First-principles data

transition-state theory on rev-vdW-DF2//r2SCAN+rVV10 run on bare tungsten(110), (tert-butylimido)tris(dimethylamido)tantalum adsorbed on a full inhibitor layer of aniline (bound by aniline → C6H6N* + ½ H2; 2.7 per nm²), supercell area of 1.48 nm² (remark: not checked against measurements; with estimated vibrations) finished: Arrhenius activation energy of molecular desorption (250 °C) = 0.73 eV, log10 of the rate constant of molecular desorption in s⁻¹ (150 °C) = 11.0, log10 of the rate constant of molecular desorption in s⁻¹ (250 °C) = 12.7
transition-state theory on rev-vdW-DF2//r2SCAN+rVV10 run on bare Ru(0001), tricarbonyl(trimethylenemethane)ruthenium adsorbed on a full inhibitor layer of (dimethylamino)dimethyl(octyl)silane (bound by SiMe2(nOct)(NMe2) → SiC12H28N* + ½ H2; 1.9 per nm²), less one molecule per cell,, 1.57 nm² cell, gas at 10 Pa (remark: not checked against measurements; it binds more strongly between the inhibitors; the reference layer relaxed to a lower form; with estimated vibrations) finished: log10 of the equilibrium fractional coverage by the intact molecule, ignoring reactions (250 °C) = -11.1
transition-state theory on rev-vdW-DF2//r2SCAN+rVV10 run on bare copper(111), reaction Si(OH)(OtBu)3 → C12H27O4Si* + H* (by C-H scission; Si(OH)(OtBu)3 = tris(tert-butoxy)(hydroxy)silane), at a gas pressure of 10 Pa, in a 1.48 nm² simulation cell (remark: this method missed its lab check on sticking probabilities; assumes that the H is carried off; with estimated vibrations) finished: log10 of the net rate per site in s⁻¹, ignoring competing reactions (150 °C) = -7.2, log10 of the net rate per site in s⁻¹, ignoring competing reactions (250 °C) = -6.1, log10 of the net rate per site in s⁻¹, ignoring competing reactions (350 °C) = -5.4, log10 of the net rate per site in s⁻¹, ignoring competing reactions (450 °C) = -4.8
transition-state theory on optB88-vdW//r2SCAN+rVV10 run on amorphous Al2O3 with 7.2 OH/nm², reaction [C6H5N]H* + MoO2(acac)2 → [C6H5N]MoO2(acac)* + Hacac (MoO2(acac)2 = bis(acetylacetonato)dioxomolybdenum) at a full inhibitor layer of aniline (bound by aniline + OH* → C6H6N* + H2O; 4.5 per nm²), at a gas pressure of 10 Pa, in a 1.11 nm² simulation cell (remark: not checked against measurements; crowded by its periodic images; from a constrained structure, not a true saddle; one patch of a glass that a learned potential made; the final products' energy is unknown; the slab has a lower form; with estimated vibrations) finished: log10 of the net rate per site in s⁻¹, ignoring competing reactions (150 °C) = -48.9, log10 of the net rate per site in s⁻¹, ignoring competing reactions (250 °C) = -40.4, log10 of the net rate per site in s⁻¹, ignoring competing reactions (350 °C) = -34.7
rev-vdW-DF2//r2SCAN+rVV10 run on amorphous HfO2 with 6.7 OH/nm², reaction [C7H5O2]* + Hf(NMe2)4 → NMe2* + [C7H5O2]Hf(NMe2)3* (Hf(NMe2)4 = tetrakis(dimethylamido)hafnium) at a full inhibitor layer of benzoic acid (bound by PhCOOH + OH* → C7H5O2* + H2O; 5.0 per nm²), less one molecule per cell,, supercell area of 1.19 nm² (remark: not checked against measurements; from a constrained structure, not a true saddle; one patch of a glass that a learned potential made) finished: transition-state energy (relative to the separated reactants) = 3.25 eV, activation barrier (from the adsorbed state) = 3.90 eV
r2SCAN+rVV10 run on bare cobalt(0001), reaction Ru(PhEt)(Et-chd) → Ru(PhEt)* + Et-chd* (Ru(PhEt)(Et-chd) = (1-ethyl-1,4-cyclohexadiene)(ethylbenzene)ruthenium), supercell area of 1.47 nm² (remark: not checked against measurements) finished: reaction energy (from the separated reactants to the adsorbed products, with the surface annealed) = -3.41 eV
optB88-vdW//r2SCAN+rVV10 run on amorphous InGaZnO4 with 6.9 OH/nm², reaction MoF6 → MoF5* + F* (with one of the surface's O pulled off it and onto the Mo), supercell area of 1.16 nm² (remark: not checked against measurements; one patch of a glass that a learned potential made; other bonds change too; the slab has a lower form) finished: reaction energy (from the separated reactants to the adsorbed products) = -2.04 eV
transition-state theory on rev-vdW-DF2//r2SCAN+rVV10 run on bare Mo(110), reaction [C4H9S]* + Ta(NtBu)(NMe2)3 → NMe2* + [C4H9S]Ta(NtBu)(NMe2)2 (Ta(NtBu)(NMe2)3 = (tert-butylimido)tris(dimethylamido)tantalum) at a full inhibitor layer of butanethiol (bound by BuSH → C4H9S* + ½ H2; 5.9 per nm²), 1.54 nm² cell, gas at 10 Pa (remark: not checked against measurements; a surface atom is drawn up, over an unknown barrier; an inhibitor lifts off the surface, over an unknown barrier; from a constrained structure, not a true saddle; with estimated vibrations) finished: log10 of the rate constant of the reaction from the adsorbed state in s⁻¹ (250 °C) = -74.7
transition-state theory on rev-vdW-DF2//r2SCAN+rVV10 run on hydroxylated (0001) face of hexagonal La2O3 at an areal OH density of 10.0 nm⁻², reaction [C4H9S]* + MoO2Cl2 → Cl* + [C4H9S]MoO2Cl at a full inhibitor layer of butanethiol (bound by BuSH + OH* → C4H9S* + H2O; 5.8 per nm²), less one molecule per cell,, at a gas pressure of 10 Pa, in a 1.20 nm² simulation cell (remark: not checked against measurements; from a constrained structure, not a true saddle; other bonds change too; the products lie above the transition state; the slab has a lower form; the surface has many forms, and lower ones may exist; with estimated vibrations) finished: Arrhenius activation energy of the reaction from the adsorbed state (400 °C) = 0.22 eV, log10 of the rate constant of the reaction from the adsorbed state in s⁻¹ (400 °C) = 9.6, log10 of the reaction probability per collision (400 °C) = -4.2
rev-vdW-DF2//r2SCAN+rVV10 run on amorphous SiO2 with 4.1 OH/nm², reaction C4H11O2Si* + H2O → C4H12O3Si + H* at a full inhibitor layer of butyltrihydroxysilane (bound by Si(nBu)(OH)3 + H* → SiC4H11O2* + H2O; 2.8 per nm²), supercell area of 1.45 nm² (remark: r2SCAN+rVV10 missed its lab check on layers' densities and losses; one patch of a glass that a learned potential made; the slab has a lower form) finished: activation barrier (from the adsorbed state) = 1.60 eV, transition-state energy (relative to the separated reactants) = 0.84 eV, reaction energy (from the separated reactants to the adsorbed products) = -0.12 eV, reaction energy (from the separated reactants to the separated products) = 1.08 eV, desorption energy of the gaseous product = 1.20 eV
transition-state theory on optB88-vdW//r2SCAN+rVV10 run on amorphous Ta2O5 with 4.7 OH nm⁻² after the reaction O-H* + MoOF4 → O-MoOF3* + HF, H2 adsorbed, at a gas pressure of 10 Pa, in a 1.27 nm² simulation cell (remark: not checked against measurements; one patch of a glass that a learned potential made; the precursor's own reaction is doubtful; the slab has a lower form) finished: log10 of the equilibrium fractional coverage by the intact molecule, ignoring reactions (250 °C) = -6.9
r2SCAN+rVV10 run on bare TiN(100) slab, reaction LaCp3 → La(C5H5)2* + C5H5* (LaCp3 = tris(cyclopentadienyl)lanthanum) at a full inhibitor layer of aniline (bound by aniline → C6H6N* + ½ H2; 4.5 per nm²), supercell area of 1.78 nm² (remark: not checked against measurements; a surface atom is drawn up, over an unknown barrier; from a constrained structure, not a true saddle; its electronic state is in doubt) finished: activation barrier (from the adsorbed state) = 7.98 eV
transition-state theory on r2SCAN+rVV10 run on bare platinum(111), reaction [C4H10O3P]* + Ru(tmm)(CO)3 → [C4H10O3P]Ru(tmm)(CO)2* + CO (Ru(tmm)(CO)3 = tricarbonyl(trimethylenemethane)ruthenium) at a full inhibitor layer of butylphosphonic acid (bound by BuPO3H2 → PC4H10O3* + ½ H2; 4.8 per nm²), at a gas pressure of 10 Pa, in a 1.67 nm² simulation cell (remark: not checked against measurements; an unconfirmed saddle; with estimated vibrations) finished: log10 of the net rate per site in s⁻¹, ignoring competing reactions (150 °C) = -17.6, log10 of the net rate per site in s⁻¹, ignoring competing reactions (250 °C) = -14.6, log10 of the net rate per site in s⁻¹, ignoring competing reactions (350 °C) = -12.6
r2SCAN+rVV10 run on bare c-TaN(100) (distorted), reaction Hf(NEtMe)4 → Hf(NEtMe)3* + NEtMe* (Hf(NEtMe)4 = tetrakis(ethylmethylamido)hafnium), supercell area of 1.54 nm² (remark: this method missed its lab check on barriers; a structure isn't fully relaxed; an approximate top, which may be no true saddle; the ideal slab's distortion is peculiar to this cell) finished: activation barrier (from the adsorbed state) = 0.41 eV, transition-state energy (relative to the separated reactants) = -3.46 eV
r2SCAN+rVV10 run on amorphous Si3N4 with 4.3 NH2 and 4.3 NH per nm², reaction CCTBA → Co2(CO)5(C6H10)* + CO (CCTBA = dicobalt hexacarbonyl tert-butylacetylene), 1.16 nm² cell (remark: this method missed its lab check on barriers; a lower, reacted state exists; its edge-sharing tetrahedra may be unusually reactive; one patch of a glass that a learned potential made; the adsorbed and transition states count from slightly different forms of the surface; the reference surface relaxed to a lower form; the slab has a lower form) finished: activation barrier (from the adsorbed state) = 1.49 eV
transition-state theory on rev-vdW-DF2//r2SCAN+rVV10 run on Si(100)-(2×1) with one Si–OH and one Si–H per dimer and all Si–OH sites along the same edge of the row, reaction O-H* + Ru(tmm)(CO)3 → O-Ru(CO)3(tmm·H)* (Ru(tmm)(CO)3 = tricarbonyl(trimethylenemethane)ruthenium), at a gas pressure of 10 Pa, in a 1.18 nm² simulation cell (remark: this method missed its lab check on sticking probabilities; the product can fall back, so it assumes a further step that takes 1 s) finished: log10 of the net rate per site in s⁻¹, ignoring competing reactions (150 °C) = -9.5, log10 of the net rate per site in s⁻¹, ignoring competing reactions (250 °C) = -10.3, log10 of the net rate per site in s⁻¹, ignoring competing reactions (350 °C) = -10.9, log10 of the net rate per site in s⁻¹, ignoring competing reactions (450 °C) = -11.3
transition-state theory on rev-vdW-DF2//r2SCAN+rVV10 run on amorphous-like RuO2 layer on Ru(0001) with 3.8 surface OH per nm² (modelling Ru's native oxide), reaction MoO2Br2 → MoO2Br* + Br*, at a gas pressure of 10 Pa, in a 1.57 nm² simulation cell (remark: this method missed its lab check on sticking probabilities; includes a change of the surface's moments; its electronic state is in doubt; one patch of a glass that a learned potential made; the adsorbed molecule has a nearly broken bond; the product can fall back, so it assumes a further step that takes 1 s; the product may have a lower form; the saddle may be that of another motion; with estimated vibrations) finished: log10 of the net rate per site in s⁻¹, ignoring competing reactions (150 °C) = -8.6, log10 of the net rate per site in s⁻¹, ignoring competing reactions (250 °C) = -7.0, log10 of the net rate per site in s⁻¹, ignoring competing reactions (350 °C) = -7.6, log10 of the net rate per site in s⁻¹, ignoring competing reactions (450 °C) = -8.6
transition-state theory on rev-vdW-DF2//r2SCAN+rVV10 (no better than guessing on published processes) run on bare Mo(110) versus hydroxylated monoclinic HfO2(-111), with 2.3 terminal OH and 2.3 bridging OH per nm², initial uptake of MoF6 with no inhibitor, P_prec = 10 Pa (remark: this method missed its lab check on sticking probabilities; first steps on ideal surfaces, not a film's selectivity; the reference surface relaxed to a lower form; this approach missed its lab check on selectivity; uptake on Mo(110) may be too high; uptake on crystalline HfO2 may be too high) finished: log10 of the uptake rate on Mo(110) over that on crystalline HfO2 (250 °C) = 0.0, log10 of the uptake rate on Mo(110) over that on crystalline HfO2 (400 °C) = 0.0, log10 of the uptake rate on Mo(110) over that on crystalline HfO2 (550 °C) = 0.0
transition-state theory on rev-vdW-DF2//r2SCAN+rVV10 run on bare C54 TiSi2(001) surface, tetrakis(dimethylamido)hafnium adsorbed on a full inhibitor layer of ethanol (bound by EtOH → C2H5O* + H*; 5.1 per nm²), at a gas pressure of 10 Pa, in a 1.57 nm² simulation cell (remark: not checked against measurements; the slab has a lower form; with estimated vibrations) finished: log10 of the equilibrium fractional coverage by the intact molecule, ignoring reactions (250 °C) = -11.2
r2SCAN+rVV10 run on amorphous TiO2 with 4.1 OH/nm², reaction O-H* + TiCl4 → O-TiCl3* + HCl at a full inhibitor layer of (dimethylamino)trimethylsilane (bound by SiMe3(NMe2) + H* → SiC3H9* + C2H7N; 3.4 per nm²), less one molecule per cell,, supercell area of 1.46 nm² (remark: not checked against measurements; one patch of a glass that a learned potential made) finished: transition-state energy (relative to the separated reactants) = -0.30 eV, activation barrier (from the adsorbed state) = 0.79 eV, shift of the transition-state energy by the inhibitor (inhibited less uninhibited surface, each at its best site) = 0.78 eV, reaction energy (from the separated reactants to the adsorbed products) = -0.84 eV, reaction energy (from the separated reactants to the separated products) = -0.53 eV
optB88-vdW//r2SCAN+rVV10 run on bare NiAl(110) slab, HfCl4 adsorbed on a full inhibitor layer of butanethiol (bound by BuSH → C4H9S* + ½ H2; 6.5 per nm²), less one molecule per cell,, supercell area of 0.92 nm² (remark: not checked against measurements; the reference layer relaxed to a lower form) finished: molecular adsorption energy (negative if bound) = -0.54 eV
r2SCAN+rVV10 run on hydroxylated monoclinic ZrO2(-111), with 4.5 bridging OH per nm², carrying the product of Ru(chd)(CO)3 → Ru(chd)(CO)2* + CO, reaction Ru(chd)(CO)2* + H2 → RuH(CO)2(chd·H)*, supercell area of 1.33 nm² (remark: not checked against measurements; other bonds change too; the adsorbed and transition states count from slightly different forms of the surface; the reference surface relaxed to a lower form; the saddle may be that of another motion) finished: activation barrier (from the adsorbed state) = 0.86 eV